Formula, Space group, Theory, Cell volume per atom [Å^3/atom]
InCuNb, #107, DFT (r2SCAN), 16.8
Pd2ZrSi, Cmcm, DFT (r2SCAN), 16.0
Ba2SrMg3, P4/mmm, DFT (r2SCAN), 40.2
Ba2Cu2CoAmO7, Pmmm, r2SCAN+U, 13.6